DFT results

formula & symmetry & case & theory & result \\
\hline
Mo-Al compound MoAl$_5$ & P6$_3$22 & (10-10) slab, thickness t = 4.2 Å & LDA & WF 4.60 eV \\
In$_3$P$_2$As & P3m1 & (11-20) slab, thickness t = 4.2 Å & HSE06@PBE & CBM depth below vacuum 3.34 eV \\
Be$_3$ZnSTe$_3$ & R3m & - & MACE-MPA-0+D3(BJ) (machine-learned potential) & C$_{44}$ 31.79 GPa \\
zirconium nitride (Zr$_3$N$_4$) & I4$_1$/amd & - & PBE & length of lattice vector a 6.477 angstrom; length of lattice vector c 9.160 angstrom \\